Computed values

Calculations on Re in solid solution in niobium nitride (NbN) (space group P$\bar{6}$m2, hexagonal) (Δμ$_{i}$ ≤ 0 and vacancy E$_{f}$ ≥ 0 as the only bounds on the rich limits, no limits from other compounds) with RPBE on r2SCAN geometries (remark: the same calculation in r2SCAN missed its lab check) yield an equilibrium activation energy of diffusion by Nb vacancies, from its most stable site (Nb-rich) of 5.94 eV and an equilibrium activation energy of diffusion by Nb vacancies, from its most stable site (N-rich) of 4.03 eV. With r2SCAN+rVV10 on rescaled rev-vdW-DF2 geometries, we obtain for O diffusion into the Ru(0001) surface (15.7 O/nm² (9/cell), weakest-bound adatom, surface → subsurface (≤ 2.15 Å deep), most stable site of each, rest on the surface) (remark: not checked against measurements) an overall barrier (without zero-point energy) of 5.08 eV. With r2SCAN-D4/SMD//B3LYP-D4, we obtain for Si-N bond breaking by OH⁻(aq) in SiCN modeled as a SiF$_{3}$-NHCH$_{3}$ cluster (etchant conc. 1 M, 3 added explicit waters, 2nd alternate to the lowest path located, associative type) (remark: this method missed its lab check; ωB97M-V's Si-N barriers are far below those from measured etch rates) a Gibbs energy barrier at 25 °C (largest rise from the reactants or any minimum reached first) of 35.4 kJ/mol. Calculations on the ligand transfer O* + SOCl2 → O-SOCl* + Cl*, which hands Cl to a top Cu atom (originally bonded to 1 O) on bare Cu2O(111) (1.24 nm² cell) with HSE06-D3(BJ)//r2SCAN+rVV10 (remark: not checked against measurements; includes a rearrangement of the surface) yield a reaction energy (from the separated reactants to the product) of -2.74 eV.